First-principles data

With r2SCAN meta-GGA, we obtain for InZrSe3 (R-3) a ρ of 4.73 g/cm³, an energy above the convex hull of competing phases of 94 meV atom⁻¹ and a crystal binding energy relative to isolated atoms of 4.26 eV atom⁻¹. Calculations on Ti₁₅ScMg₃N₂₀ (R3m) with r2SCAN meta-GGA yield a ρ of 4.90 g/cm³, an energy above the convex hull of competing phases of 38 meV atom⁻¹, a crystal binding energy relative to isolated atoms of 6.27 eV atom⁻¹ and an electronic density of states at the Fermi level N(EF) of 0.23 per eV per atom.